First-principles data

DFT-PBEsol predicts that Ta3NbP4 (space group C2) has a Hill-averaged shear modulus GH of 125.4 GPa, an E_Hill of 315.2 GPa, a maximum phonon frequency at Γ (simulation cell) of 419.5 1/cm, an energy of mixing ΔE_mix (reference states: NbP and TaP, both in space group I41md) of -1.203 meV/atom, a ν (Hill average) of 0.257 and a longitudinal wave speed cL in a polycrystal of 6.134 km s⁻¹.